crystal  symmetry  system  functional  volume [Å³ per atom]
Sr2HfZrO6  P4/mmm  -  SevenNet-0 (machine-learned potential)  14.5
Ba1 O6 Sr1 Zr2  #123  under 1.5 GPa pressure  rSCAN  14.4